Calculated properties

Within DD-PBE0, O_i in amorphous In2O3 (Fermi energy at EC, chemical potential set by ½O2) (remark: a learned potential made the glass; not checked against measurements, and a related check on crystals missed) is found to have a formation energy spread (1σ) over sites at charge -2 of 0.32 eV.